First-principles data

Calculations on a surface Cu atom (bonded to 9 Cu, and to O of the adsorbate; 0.1 Å above the adsorbate-free surface's top heavy atom; one of 3 alike) beside intact adsorbed Ge(OMe)4 on bare (111)-oriented copper surface (adsorption density 1.14 nm⁻²) with r2SCAN ΔSCF on r2SCAN+rVV10 geometries (remark: its lab check passed, but had no case like this; at best metastable, as a reacted form is lower) yield a Cu 2p3/2 binding energy (referenced to the Fermi level, calibrated to one measured line) of 932.38 eV, a Cu 2p3/2 BE shift from the substrate signal of -0.43 eV, an initial-state contribution to the Cu 2p3/2 core-level shift relative to the substrate peak of -0.33 eV and a Cu 2p3/2 final-state shift vs. the substrate line of -0.10 eV.